First-principles data

When interstitial O near the interface of amorphous La2O3 on amorphous SiO2 (4.4 Å into the amorphous La2O3 from interface 1, bonded to 2 La + 1 Si at charge +2, bonded to 2 La + 1 Si at charge -2) is calculated with r2SCAN (remark: one site in one model; the defect moves or rebonds away from this site; its depth differs with its charge; the same calculation in HSE06 missed its lab check), the (+2/0) charge transition level above the VBM of amorphous La2O3 is 0.55 eV.
We ran HISS on interstitial H near the interface of amorphous La2O3 on amorphous HfO2 (2.6 Å into the amorphous HfO2 from interface 1, bonded to 1 O at charge +1, bonded to 1 Hf + 2 La at charge -1) (remark: one site in one model; not converged with the cell's size; its depth differs with its charge; the same calculation in HSE06 missed its lab check) and found that its (+1/-1) charge transition level above the VBM of amorphous La2O3 is 3.35 eV.